Formula; Case; Method; Remark; Work function [eV]
HfZrSb2ICl; 2D slab; optB88-vdW; -; 4.68
FeI2 (iron diiodide); 2D slab; r²SCAN; -; 5.09
CoO2 (cobalt(IV) oxide); 2D slab; LDA; -; 7.96
WHfTe4; sheet; PBEsol; -; 4.51
WMoReS6; sheet; r²SCAN; -; 4.33
TiReS2Se2; 2D slab; PBEsol; doubtful; 5.72
Nb2ReMoS8; 2D slab; revPBE; -; 5.79
VSnSe4; sheet, -0.75% biaxial strain in its plane; PBE; -; 5.47
SnGeS2TeSe; 2D slab, +3% in-plane uniaxial strain perpendicular to the shortest lattice vector, other dimensions fixed; PBE+rVV10L; -; 5.33
NbW2S6; 2D slab, -1.2% uniaxial strain along the shortest lattice vector; PBE; -; 5.80
NbS2 (niobium(IV) sulfide); 2D slab; PBE; -; 6.09
VSe2 (vanadium(IV) selenide); 2D slab, +0.5% equibiaxial in-plane strain; PBE; not the ground state; 5.01
TiReS4; 2D slab; PBE; -; 5.87
HfWS2Se2; 2D slab; PBE; -; 5.03
HfVS3Se; sheet; PBEsol; doubtful; 5.64
TiTaS2Te2; 2D slab, +2% equibiaxial in-plane strain; PBEsol; -; 4.77
ZrSnTe4; sheet; r²SCAN; -; 5.52
NbSSe; 2D slab, -1.5% equibiaxial in-plane strain; PBEsol; doubtful; 5.61
TiSnS2Se2; sheet, +1.5% biaxial strain in its plane; revPBE; -; 5.89
Sn2SSe3; 2D slab, with the lattice vectors of W2SSe3; PBEsol; doubtful: a control may not isolate what it is meant to, or may not be quite as described; 5.72
LuNbS6; 2D slab, uniaxial strain ε_yy = +1.5%, y in-plane and ⊥ shortest lattice vector; PBE; -; 5.76
ReSSe; 2D slab; PBEsol; doubtful; 4.28
CrTaSe4; 2D slab; r²SCAN; -; 5.22
TaS2 (tantalum disulphide); 2D slab, +0.75% equibiaxial in-plane strain; PBEsol; -; 5.97